Formula	Symmetry	Method	Result
LaNiF7	P2_1/c	r2SCAN+U	number of electrons in occupied 5d states per La atom 0.8; occupied La 5d band center relative to the valence band maximum -2.11 eV; number of electrons in occupied 4f states per La atom 0.2; occupied La 4f band center relative to the valence band maximum -1.28 eV; number of electrons in occupied 3d states per Ni atom 7.7; occupied Ni 3d band center relative to the valence band maximum -3.69 eV
Hf2V3Ga	R-3m	r2SCAN	μ_0M 0.16 T; P(E_F) 1 %
Ba4TiN4	P-1	r2SCAN	calculated E_gap 1.13 eV
Ni3Pt2	R-3m	r2SCAN	net magnetization 0.61 Bohr magnetons per atom
RbReF6	R-3m	r2SCAN	formation energy from the elements -2.64 eV/atom
Nb2Mo4Si5	Ibam	r2SCAN	resistivity × MFP, worst axis 35.5 ×10⁻¹⁶ Ω m²
MgWO4	Pbcn	r2SCAN	number of electrons in occupied 5d states per W atom 3.0; occupied W 5d band center relative to the valence band maximum -4.34 eV; number of electrons in occupied 2p states per O atom 5.0; occupied O 2p band center relative to the valence band maximum -2.54 eV
BaSrBi	P4/nmm	r2SCAN+rVV10	number of electrons in occupied 5p states per Ba atom 6.0; Ba 5p-band center vs. E_F (occupied states) -14.54 eV; number of electrons in occupied 6s states per Bi atom 1.9; Bi 6s-band center vs. E_F (occupied states) -10.56 eV; number of electrons in occupied 6p states per Bi atom 4.9; Bi 6p-band center vs. E_F (occupied states) -2.09 eV
C12H11NO3	Pc	r2SCAN+rVV10	atomic volume 9.3 Å³/atom
2H-CuGaO2	P6_3/mmc	r2SCAN	EFG tensor eigenvalue V_zz for Cu -7.85 ×10²¹ V/m²; Cu-site field-gradient asymmetry parameter 0.00; abs(C_Q) for Cu 41.7 MHz; highest ν_NQR(Cu) 20.9 MHz; EFG tensor eigenvalue V_zz for Ga 2.92 ×10²¹ V/m²; Ga-site field-gradient asymmetry parameter 0.00
CaCo(SeO4)2	R-3	r2SCAN+U shifted to the HSE06 gap	ordinary-ray index of refraction at a wavelength of 589 nm 1.91; real part of the refractive index for E ∥ c at 589 nm 1.85
CaIrGa5	P4/mmm	r2SCAN	plasma energy 4.91 eV; rms Fermi velocity ⟨v_F²⟩^(1/2) 7.82 ×10⁵ m/s; product of resistivity and mean free path 16.8 ×10⁻¹⁶ Ω m²; lowest Drude plasma frequency 4.67 eV; largest principal value of ω_p 5.02 eV; ρλ along the most favorable axis 15.6 ×10⁻¹⁶ Ω m²